First-principles data

* reaction Ni(dmap)2(g) + 1/2 [Al(N(CH3)2)3]2(g) → Ni(s) + Al(N(CH3)2)2(dmap)(g) + Hdmap(g) + CH3NCH2(g), Hdmap: 1-dimethylamino-2-propanol, dmap: 1-dimethylamino-2-propoxide: RPBE//rev-vdW-DF2 (remark: this method missed its lab check, putting depositions too far uphill) electronic reaction energy ΔE_r -0.74 eV, reaction Gibbs energy at 200 °C with all gaseous species at partial pressures of 1 bar -2.35 eV, reaction Gibbs energy at 300 °C with all gaseous species at partial pressures of 1 bar -2.66 eV, reaction Gibbs energy at 400 °C with all gaseous species at partial pressures of 1 bar -2.97 eV
* reaction 1/2 [Cu(Me-amd)]2(g) + 1/2 B2H6(g) → Cu(s) + BH2N(C(CH3)(NCH3))(CH3)(g) + 1/2 H2(g), Me-amd: N,N'-dimethylacetamidinate: RPBE//rev-vdW-DF2 (remark: this method missed its lab check, putting depositions too far uphill) electronic reaction energy ΔE_r -1.00 eV, reaction Gibbs energy at 200 °C with all gaseous species at partial pressures of 1 bar -1.44 eV, reaction Gibbs energy at 300 °C with all gaseous species at partial pressures of 1 bar -1.52 eV, reaction Gibbs energy at 400 °C with all gaseous species at partial pressures of 1 bar -1.60 eV
* the reaction Ni(acac)2(g) + 2 SiH4(g) → NiSi2(s) + 2 CH2CCHCCH(g) + 3 H2(g) + 4 H2O(g), acac: acetylacetonate: rev-vdW-DF2 (remark: this method missed its lab check, putting depositions too far uphill) electronic reaction energy ΔE_r 6.14 eV, reaction Gibbs energy at 200 °C with all gaseous species at partial pressures of 1 bar 1.33 eV, reaction Gibbs energy at 300 °C with all gaseous species at partial pressures of 1 bar 0.40 eV, reaction Gibbs energy at 400 °C with all gaseous species at partial pressures of 1 bar -0.53 eV
* reaction 2 MoOCl4(g) + 3 N2H4(g) → Mo2N(s) + 5/2 N2(g) + 8 HCl(g) + 2 H2O(g): rev-vdW-DF2 (remark: this method missed its lab check, putting depositions too far uphill) electronic reaction energy ΔE_r -0.18 eV, reaction Gibbs energy at 200 °C with all gaseous species at partial pressures of 1 bar -6.11 eV, reaction Gibbs energy at 300 °C with all gaseous species at partial pressures of 1 bar -7.12 eV, reaction Gibbs energy at 400 °C with all gaseous species at partial pressures of 1 bar -8.14 eV
* the reaction Pt(acac)2(g) + 3/4 (CH3)3CNH2(g) → Pt(s) + 7/4 Hacac(g) + 3/4 CH3C(CH2)NH2(g) + 3/4 C2H4(g) + 1/2 CO(g), Hacac: acetylacetone (enol), acac: acetylacetonate: RPBE//rev-vdW-DF2 (remark: this method missed its lab check, putting depositions too far uphill) electronic reaction energy ΔE_r 0.36 eV, reaction Gibbs energy at 200 °C with all gaseous species at partial pressures of 1 bar -1.54 eV, reaction Gibbs energy at 300 °C with all gaseous species at partial pressures of 1 bar -1.89 eV, reaction Gibbs energy at 400 °C with all gaseous species at partial pressures of 1 bar -2.23 eV
* reaction CoCp(CO)2(g) + 6 O2(g) → Co(s) + 7 CO2(g) + 5/2 H2(g): optB88-vdW//rev-vdW-DF2 (remark: this method missed its lab check, putting depositions too far uphill) electronic reaction energy ΔE_r -25.08 eV, reaction Gibbs energy at 200 °C with all gaseous species at partial pressures of 1 bar -26.43 eV, reaction Gibbs energy at 300 °C with all gaseous species at partial pressures of 1 bar -26.67 eV, reaction Gibbs energy at 400 °C with all gaseous species at partial pressures of 1 bar -26.91 eV
* reaction consuming 5 TiI₄(g) and 30 SiH₂Cl₂(g) and releasing 20 SiCl₃I(g), 16 H₂(g) and 7 SiH₄(g) per Ti₅Si₃(s) formed: optB88-vdW//rev-vdW-DF2 (remark: this method missed its lab check, putting depositions too far uphill) electronic reaction energy ΔE_r 4.95 eV, reaction Gibbs energy at 200 °C with all gaseous species at partial pressures of 1 bar 2.17 eV, reaction Gibbs energy at 300 °C with all gaseous species at partial pressures of 1 bar 1.74 eV, reaction Gibbs energy at 400 °C with all gaseous species at partial pressures of 1 bar 1.30 eV
* reaction Rh(acac)3(g) + SiHCl3(g) + 5/2 H2(g) → RhSi(s) + 3 CH3CCH(g) + 3 CH2CO(g) + 3 HCl(g) + 3 H2O(g), acac: acetylacetonate: rev-vdW-DF2 (remark: this method missed its lab check, putting depositions too far uphill) electronic reaction energy ΔE_r 9.99 eV, reaction Gibbs energy at 200 °C with all gaseous species at partial pressures of 1 bar 3.24 eV, reaction Gibbs energy at 300 °C with all gaseous species at partial pressures of 1 bar 1.94 eV, reaction Gibbs energy at 400 °C with all gaseous species at partial pressures of 1 bar 0.65 eV
* reaction 3 Hf(N(CH3)2)4(g) + 9/2 N2H4(g) → Hf3N4(s) + 12 CH3NCH2(g) + 15/2 H2(g) + 5 NH3(g): r2SCAN+rVV10//rev-vdW-DF2 (remark: this method missed its lab check, putting depositions too far uphill) electronic reaction energy ΔE_r 3.65 eV, reaction Gibbs energy at 200 °C with all gaseous species at partial pressures of 1 bar -9.90 eV, reaction Gibbs energy at 300 °C with all gaseous species at partial pressures of 1 bar -12.18 eV, reaction Gibbs energy at 400 °C with all gaseous species at partial pressures of 1 bar -14.47 eV
* the reaction Co(iPr-amd)2(g) + 2 SiH4(g) → CoSi2(s) + 4 CH3CCH(g) + 2 CH3CN(g) + 10 H2(g) + N2(g), iPr-amd: N,N'-diisopropylacetamidinate: optB88-vdW//rev-vdW-DF2 (remark: this method missed its lab check, putting depositions too far uphill) electronic reaction energy ΔE_r 10.87 eV, reaction Gibbs energy at 200 °C with all gaseous species at partial pressures of 1 bar -0.77 eV, reaction Gibbs energy at 300 °C with all gaseous species at partial pressures of 1 bar -2.78 eV, reaction Gibbs energy at 400 °C with all gaseous species at partial pressures of 1 bar -4.80 eV
* reaction Mo(C₆H₆)₂(g) + 2/3 Si₃H₈(g) → MoSi₂(s) + 2 C₆H₆(g) + 8/3 H₂(g): RPBE//rev-vdW-DF2 (remark: this method missed its lab check, putting depositions too far uphill) electronic reaction energy ΔE_r -3.36 eV, reaction Gibbs energy at 200 °C with all gaseous species at partial pressures of 1 bar -5.05 eV, reaction Gibbs energy at 300 °C with all gaseous species at partial pressures of 1 bar -5.38 eV, reaction Gibbs energy at 400 °C with all gaseous species at partial pressures of 1 bar -5.71 eV
* reaction 6 W(s) + chd(g) → 6 WC(s) + 4 H2(g), chd: 1,3-cyclohexadiene: optB88-vdW//rev-vdW-DF2 (remark: not checked against measurements) electronic reaction energy ΔE_r -2.98 eV, reaction Gibbs energy at 200 °C with all gaseous species at partial pressures of 1 bar -5.25 eV, reaction Gibbs energy at 300 °C with all gaseous species at partial pressures of 1 bar -5.52 eV, reaction Gibbs energy at 400 °C with all gaseous species at partial pressures of 1 bar -5.81 eV